Simulation summary

r2SCAN gives K6O23U5V2 (P21/c) an effective mass of electrons along the crystallographic c axis of 20 m_0.
r2SCAN predicts that Al2BaGeO6 (C2/c) has an electron effective mass at 10° from the normal to the bc plane of 0.42 m_0 and an effective mass of electrons in the plane perpendicular to that direction of 0.44 m_0.